{"formula": "Y5SiTe4", "sg": "I4/m", "xc": "r²SCAN+rVV10", "σ_abs/V for a small spherical nanoparticle in water at λ = 400–700 nm [μm²/μm³]": 13, "σ_abs/V for a small spherical nanoparticle in water at λ = 700–1350 nm [μm²/μm³]": 17}
{"formula": "MgZrTi2C", "sg": "P4/mmm, #123", "xc": "DFT (r2SCAN)", "σ_abs/V for a small spherical nanoparticle in water at λ = 400–700 nm [μm²/μm³]": 15, "σ_abs/V for a small spherical nanoparticle in water at λ = 700–1350 nm [μm²/μm³]": 5.0}